Q: What does r2SCAN+rVV10 give for an unsupported 3-cation-layer (001) slab cleaved from ferroelectric o-HfO2 (Pca21) (P_s along c, 1 × (F⁻ adsorbed on the + face, F replacing O on the − face) per cell of area 26 Å²) (remark: not checked against measurements)?
A: The mean bond length of O bound to 4 cations (at the polarization's positive face) is 2.19 Å and the mean Bader charge of O bound to 4 cations (at the polarization's positive face) is -1.34 e.

Task: estimate the r2SCAN+rVV10 result for a free-standing (111) film of 2 cation layers cut from polar orthorhombic (Pca21) ZrO2 (polar axis c, with 1 × (F⁻ added on the positive face and O replaced by F on the negative face) per 46 Å² cell) (remark: not checked against measurements).
Answer: mean bond length of O bound to 4 cations (at the polarization's positive face) 2.19 Å and mean Bader charge of O bound to 4 cations (at the polarization's positive face) -1.35 e

Task: estimate the r2SCAN+rVV10 result for an unsupported 5-cation-layer Hf0.5Zr0.5O2 (-111) slab cleaved from the monoclinic P21/c phase (Hf and Zr ordered in alternating planes, 1 × (O → 2 F) per face per 44 Å² surface cell) (remark: not checked against measurements).
Answer: mean bond length of O bound to 4 cations (at the face with the higher vacuum level) 2.18 Å and mean Bader charge of O bound to 4 cations (at the face with the higher vacuum level) -1.34 e